compound; space group; case; functional; remark; result
TiW3; P4/mmm, #123; -; LDA; -; "N(E) within ~0.2 eV of E_F 0.820 states/eV per atom; mean Fermi velocity ⟨v_F⟩ 5.364 10⁵ m/s"
PtAg3; Pm-3m, #221; +2% [001] uniaxial strain, lateral dimensions fixed; vdW-DF2; -; "N(E) within ~0.2 eV of E_F 0.287 states/eV per atom; mean Fermi velocity ⟨v_F⟩ 9.811 10⁵ m/s; strain energy 2.565 meV per atom; longitudinal stress in uniaxial tension (+) or compression (−) 2.049 GPa"
VTaP2; P-3m1; on the lattice of VWP2; HSEsol; -; N(E) within ~0.2 eV of E_F 0.312 states/eV per atom
CaFe2Al3; P4/mmm, #123; -; LDA; -; "N(E) within ~0.2 eV of E_F 1.085 states/eV per atom; electron spin polarization in an energy window around E_F -37.88 %; highest spin magnetic moment among all atomic sites 1.343 μ_B"
Mg2La3Sn; Cmmm; -; r²SCAN; -; "N(E) within ~0.2 eV of E_F 0.918 states/eV per atom; unscreened plasma energy averaged over polarisation directions 2.750 eV; ρ × λ (directional average) 20.41 10⁻¹⁶ Ω m²"
CaZr2Ir2; I4/mmm; -3% biaxial strain in the (001) plane; LDA; -; N(E) within ~0.2 eV of E_F 0.657 states/eV per atom
RuCuAl6; Fm-3m; -; SCAN; doubtful; N(E) within ~0.2 eV of E_F 0.373 states/eV per atom
Bi2Te3-type In2Te3; -; -; r²SCAN+rVV10; -; N(E) within ~0.2 eV of E_F 0.233 states/eV per atom